| Formula | Space group | Theory | Result |
|---|---|---|---|
| FrSr2AtO6 | R3 | r2SCAN shifted to the HSE06 gap | static refractive index n(0) 1.86; ε$_∞$ 3.47; real part of the complex refractive index at 589 nm 1.92; long-wavelength refractive-index anisotropy 0.008; birefringence value (Δn) at λ = 589 nm 0.009; Abbe number (ν$_d$) 15 |
| cubic K$_2$LiGaF$_6$ (potassium lithium gallium fluoride) | Fm-3m, No. 225 | r2SCAN shifted to the HSE06 gap | static refractive index n(0) 1.44; ε$_∞$ 2.07; real part of the complex refractive index at 589 nm 1.45; Abbe number (ν$_d$) 120; lowest photon energy with direct absorption coefficient α$_{dir}$ ≥ 1 μm⁻¹ 9.40 eV; calculated absorption onset energy minus bandgap 0.37 eV |
| rhombohedral Li$_2$TlLaBr$_6$ (lithium thallium lanthanum bromide) | R3, No. 146 | r2SCAN+rVV10 shifted to the HSE06 gap | static refractive index n(0) 1.90; ε$_∞$ 3.62; real part of the complex refractive index at 589 nm 1.95; long-wavelength refractive-index anisotropy 0.033; birefringence value (Δn) at λ = 589 nm 0.036; Abbe number (ν$_d$) 29 |
| monoclinic K$_2$Er$_2$PaS$_6$ (potassium erbium protactinium sulfide) | C2/m, No. 12 | r2SCAN+rVV10 shifted to the HSE06 gap | static refractive index n(0) 2.12; ε$_∞$ 4.50; real part of the complex refractive index at 589 nm 2.41; long-wavelength refractive-index anisotropy 0.181; birefringence value (Δn) at λ = 589 nm 0.492; lowest photon energy with direct absorption coefficient α$_{dir}$ ≥ 1 μm⁻¹ 2.00 eV |
| TlAgPb₂Cl₆ | R3 | r2SCAN+rVV10 shifted to the HSE06 gap | static refractive index n(0) 2.02; ε$_∞$ 4.09; real part of the complex refractive index at 589 nm 2.10; long-wavelength refractive-index anisotropy 0.039; birefringence value (Δn) at λ = 589 nm 0.044; Abbe number (ν$_d$) 19 |
| triclinic Bi$_4$Ta$_2$O$_{11}$ (bismuth tantalum oxide) | P-1, No. 2 | r2SCAN shifted to the HSE06 gap with spin–orbit coupling | static refractive index n(0) 2.36; ε$_∞$ 5.57; real part of the complex refractive index at 589 nm 2.46; long-wavelength refractive-index anisotropy 0.040; birefringence value (Δn) at λ = 589 nm 0.042; Abbe number (ν$_d$) 18 |
| trigonal MgTiTeO$_6$ | P-31c, No. 163 | r2SCAN shifted to the HSE06 gap | static refractive index n(0) 2.01; ε$_∞$ 4.02; real part of the complex refractive index at 589 nm 2.06; long-wavelength refractive-index anisotropy 0.164; birefringence value (Δn) at λ = 589 nm 0.179; Abbe number (ν$_d$) 28 |
| rhombohedral BiSbTe$_2$S | R3m, No. 160 | r2SCAN+rVV10 shifted to the HSE06 gap | static refractive index n(0) 4.61; ε$_∞$ 21.2; real part of the complex refractive index at 589 nm 6.09; long-wavelength refractive-index anisotropy 0.429; birefringence value (Δn) at λ = 589 nm 1.047; lowest photon energy with direct absorption coefficient α$_{dir}$ ≥ 1 μm⁻¹ 1.02 eV |
| orthorhombic TlCoUSe$_3$ (thallium cobalt uranium selenide) | Cmcm, No. 63 | r2SCAN+rVV10 shifted to the HSE06 gap | static refractive index n(0) 2.92; ε$_∞$ 8.53; real part of the complex refractive index at 589 nm 3.47; long-wavelength refractive-index anisotropy 0.401; birefringence value (Δn) at λ = 589 nm 0.866; lowest photon energy with direct absorption coefficient α$_{dir}$ ≥ 1 μm⁻¹ 1.78 eV |
| Sr6Co5O15 | C2 | r2SCAN+U shifted to the HSE06 gap | static refractive index n(0) 2.24; ε$_∞$ 5.01; real part of the complex refractive index at 589 nm 2.42; long-wavelength refractive-index anisotropy 0.272; birefringence value (Δn) at λ = 589 nm 0.377; lowest photon energy with direct absorption coefficient α$_{dir}$ ≥ 1 μm⁻¹ 2.44 eV |
| orthorhombic lithium orthothioborate (Li$_3$BS$_3$) | Pnma, No. 62 | r2SCAN shifted to the HSE06 gap | static refractive index n(0) 1.94; ε$_∞$ 3.78; real part of the complex refractive index at 589 nm 2.00; long-wavelength refractive-index anisotropy 0.199; birefringence value (Δn) at λ = 589 nm 0.227; Abbe number (ν$_d$) 24 |
| triclinic C$_{16}$H$_{26}$NiO$_2$S$_4$ | P-1, No. 2 | r2SCAN+rVV10 shifted to the HSE06 gap | static refractive index n(0) 1.76; ε$_∞$ 3.09; real part of the complex refractive index at 589 nm 1.80; long-wavelength refractive-index anisotropy 0.251; birefringence value (Δn) at λ = 589 nm 0.291; Abbe number (ν$_d$) 24 |
| monoclinic CeYCl$_3$ (cerium yttrium chloride) | C2/m, No. 12 | r2SCAN+U shifted to the HSE06 gap | static refractive index n(0) 2.75; ε$_∞$ 7.54; real part of the complex refractive index at 589 nm 2.04; long-wavelength refractive-index anisotropy 0.432; birefringence value (Δn) at λ = 589 nm 0.660; lowest photon energy with direct absorption coefficient α$_{dir}$ ≥ 1 μm⁻¹ 1.19 eV |
| KCuAl2Cl8 | R-3 | r2SCAN+rVV10 shifted to the HSE06 gap | static refractive index n(0) 1.70; ε$_∞$ 2.90; real part of the complex refractive index at 589 nm 1.72; long-wavelength refractive-index anisotropy 0.007; birefringence value (Δn) at λ = 589 nm 0.008; Abbe number (ν$_d$) 49 |
| KNa2ZnF5 | Immm | r2SCAN shifted to the HSE06 gap | static refractive index n(0) 1.39; ε$_∞$ 1.93; real part of the complex refractive index at 589 nm 1.40; long-wavelength refractive-index anisotropy 0.011; birefringence value (Δn) at λ = 589 nm 0.011; Abbe number (ν$_d$) 97 |
| monoclinic lithium tartrate (C$_4$H$_4$Li$_2$O$_6$) | P2$_1$/c, No. 14 | r2SCAN+rVV10 shifted to the HSE06 gap | static refractive index n(0) 1.59; ε$_∞$ 2.52; real part of the complex refractive index at 589 nm 1.60; long-wavelength refractive-index anisotropy 0.199; birefringence value (Δn) at λ = 589 nm 0.210; Abbe number (ν$_d$) 61 |
| trigonal CaNpTiO$_6$ (calcium neptunium titanium oxide) | P-31c, No. 163 | r2SCAN shifted to the HSE06 gap | static refractive index n(0) 2.09; ε$_∞$ 4.38; real part of the complex refractive index at 589 nm 2.15; long-wavelength refractive-index anisotropy 0.252; birefringence value (Δn) at λ = 589 nm 0.282; Abbe number (ν$_d$) 25 |
| triclinic C$_{10}$H$_6$Br$_2$O$_2$S$_3$ | P-1, No. 2 | r2SCAN+rVV10 shifted to the HSE06 gap | static refractive index n(0) 1.92; ε$_∞$ 3.70; real part of the complex refractive index at 589 nm 2.01; long-wavelength refractive-index anisotropy 0.455; birefringence value (Δn) at λ = 589 nm 0.573; Abbe number (ν$_d$) 13 |
| monoclinic YOs$_3$O$_9$ (yttrium osmium oxide) | P2$_1$/m, No. 11 | r2SCAN shifted to the HSE06 gap | static refractive index n(0) 3.43; ε$_∞$ 11.7; real part of the complex refractive index at 589 nm 4.50; long-wavelength refractive-index anisotropy 0.816; birefringence value (Δn) at λ = 589 nm 2.044; lowest photon energy with direct absorption coefficient α$_{dir}$ ≥ 1 μm⁻¹ 1.54 eV |
| CaCuSeF | P4/nmm | r2SCAN shifted to the HSE06 gap | static refractive index n(0) 2.37; ε$_∞$ 5.61; real part of the complex refractive index at 589 nm 2.52; long-wavelength refractive-index anisotropy 0.102; birefringence value (Δn) at λ = 589 nm 0.159; lowest photon energy with direct absorption coefficient α$_{dir}$ ≥ 1 μm⁻¹ 2.57 eV |
| rhombohedral K$_2$MnHf$_3$S$_8$ (potassium manganese hafnium sulfide) | R3m, No. 160 | r2SCAN+rVV10 shifted to the HSE06 gap | static refractive index n(0) 2.32; ε$_∞$ 5.40; real part of the complex refractive index at 589 nm 2.54; long-wavelength refractive-index anisotropy 0.283; birefringence value (Δn) at λ = 589 nm 0.471; lowest photon energy with direct absorption coefficient α$_{dir}$ ≥ 1 μm⁻¹ 2.08 eV |
| monoclinic Cu$_3$Zn$_3$(AsO$_4$)$_4$ | P2$_1$/c, No. 14 | r2SCAN shifted to the HSE06 gap | static refractive index n(0) 1.83; ε$_∞$ 3.35; real part of the complex refractive index at 589 nm 1.87; long-wavelength refractive-index anisotropy 0.099; birefringence value (Δn) at λ = 589 nm 0.113; Abbe number (ν$_d$) 31 |
| monoclinic CsInIBr | Pm, No. 6 | r2SCAN+rVV10 shifted to the HSE06 gap | static refractive index n(0) 2.05; ε$_∞$ 4.19; real part of the complex refractive index at 589 nm 2.18; long-wavelength refractive-index anisotropy 0.220; birefringence value (Δn) at λ = 589 nm 0.289; lowest photon energy with direct absorption coefficient α$_{dir}$ ≥ 1 μm⁻¹ 2.71 eV |
| Na₂CeCdO₄ | P2/m | r2SCAN shifted to the HSE06 gap | static refractive index n(0) 1.93; ε$_∞$ 3.72; real part of the complex refractive index at 589 nm 1.98; long-wavelength refractive-index anisotropy 0.153; birefringence value (Δn) at λ = 589 nm 0.173; Abbe number (ν$_d$) 25 |
| monoclinic ordered K$_{0.5}$Na$_{0.5}$VO$_3$ | C2/c, No. 15 | r2SCAN shifted to the HSE06 gap | static refractive index n(0) 1.87; ε$_∞$ 3.48; real part of the complex refractive index at 589 nm 1.91; long-wavelength refractive-index anisotropy 0.128; birefringence value (Δn) at λ = 589 nm 0.130; Abbe number (ν$_d$) 25 |
| rhombohedral Ni$_2$FeNbO$_6$ (nickel iron niobium oxide) | R3, No. 146 | r2SCAN+U shifted to the HSE06 gap | static refractive index n(0) 2.27; ε$_∞$ 5.14; real part of the complex refractive index at 589 nm 2.36; long-wavelength refractive-index anisotropy 0.074; birefringence value (Δn) at λ = 589 nm 0.082; Abbe number (ν$_d$) 17 |
| monoclinic RbFeInCl$_6$ (rubidium iron indium chloride) | C2, No. 5 | r2SCAN+U+rVV10 shifted to the HSE06 gap | static refractive index n(0) 1.71; ε$_∞$ 2.94; real part of the complex refractive index at 589 nm 1.75; long-wavelength refractive-index anisotropy 0.021; birefringence value (Δn) at λ = 589 nm 0.026; Abbe number (ν$_d$) 33 |
| TlGeRuO6 | P312 | r2SCAN shifted to the HSE06 gap | static refractive index n(0) 2.56; ε$_∞$ 6.55; real part of the complex refractive index at 589 nm 2.94; long-wavelength refractive-index anisotropy 0.199; birefringence value (Δn) at λ = 589 nm 0.370; lowest photon energy with direct absorption coefficient α$_{dir}$ ≥ 1 μm⁻¹ 2.30 eV |
| triclinic C$_{14}$H$_{14}$Sn | P-1, No. 2 | r2SCAN+rVV10 shifted to the HSE06 gap | static refractive index n(0) 1.91; ε$_∞$ 3.64; real part of the complex refractive index at 589 nm 1.99; long-wavelength refractive-index anisotropy 0.417; birefringence value (Δn) at λ = 589 nm 0.495; Abbe number (ν$_d$) 14 |
| ZnNi3O7 | R-3 | r2SCAN+U shifted to the HSE06 gap | static refractive index n(0) 2.79; ε$_∞$ 7.80; real part of the complex refractive index at 589 nm 3.14; long-wavelength refractive-index anisotropy 0.458; birefringence value (Δn) at λ = 589 nm 0.606; lowest photon energy with direct absorption coefficient α$_{dir}$ ≥ 1 μm⁻¹ 2.71 eV |
| triclinic Li$_2$NpPuBr$_8$ (lithium neptunium plutonium bromide) | P-1, No. 2 | r2SCAN+rVV10 shifted to the HSE06 gap | static refractive index n(0) 1.86; ε$_∞$ 3.46; real part of the complex refractive index at 589 nm 1.92; long-wavelength refractive-index anisotropy 0.100; birefringence value (Δn) at λ = 589 nm 0.149; lowest photon energy with direct absorption coefficient α$_{dir}$ ≥ 1 μm⁻¹ 2.66 eV |
| RbNdSi(CN2)4 | I-4 | r2SCAN shifted to the HSE06 gap | static refractive index n(0) 1.78; ε$_∞$ 3.19; real part of the complex refractive index at 589 nm 1.82; long-wavelength refractive-index anisotropy 0.239; birefringence value (Δn) at λ = 589 nm 0.261; Abbe number (ν$_d$) 31 |